Computed values

crystal & case & method & remark & result \\
\hline
complex of one oxygen vacancy and one added fluorine atom near the boundary between an amorphous Al2O3 film and bixbyite-phase In2O3(001) & 1.2 Å into the a-Al2O3 from interface 1 & r2SCAN meta-GGA & one site in one model; a lower structure may be missing; not checked against measurements & binding energy (positive if bound) relative to interstitial F 5.2 Å into the amorphous Al2O3 (Fermi level at the VBM of bixbyite In2O3) 2.03 eV; binding energy (positive if bound) relative to interstitial F 5.2 Å into the amorphous Al2O3 (Fermi level at mid-gap of bixbyite In2O3) 2.03 eV; binding energy (positive if bound) relative to interstitial F 5.2 Å into the amorphous Al2O3 (Fermi level at the CBM of bixbyite In2O3) 2.03 eV \\
O vacancy with added F near the interface of amorphous Al2O3 on β-Ga2O3(-201) & 1.1 Å into the a-Al2O3 from interface 1 & HSE06 hybrid DFT & one site in one model; not checked against measurements & binding energy (positive if bound) relative to interstitial F 5.2 Å into the amorphous Al2O3 (Fermi level at the CBM of β-Ga2O3) 2.52 eV \\